{"compound": "single nickel adatom on gold (111) subjected to 1.5% in-plane biaxial compression", "method": "transition-state theory on PBEsol with r2SCAN+rVV10's prefactor", "remark": "not checked against measurements", "adatom hop rate per path along the easy diffusion direction at 25 °C [s⁻¹]": 1.2e+10, "adatom hop rate per path along the easy diffusion direction at 100 °C [s⁻¹]": 3.7e+10, "adatom hop rate per path along the easy diffusion direction at 250 °C [s⁻¹]": 1.3e+11}
{"compound": "a single Fe adatom on Ru(0001)", "method": "transition-state theory on r2SCAN+rVV10", "remark": "this method missed its lab check on barriers", "adatom hop rate per path along the easy diffusion direction at 25 °C [s⁻¹]": 1.8e+08, "adatom hop rate per path along the easy diffusion direction at 100 °C [s⁻¹]": 1.3e+09, "adatom hop rate per path along the easy diffusion direction at 250 °C [s⁻¹]": 1.1e+10, "adatom hop rate per path along the easy diffusion direction at 400 °C [s⁻¹]": 3.9e+10}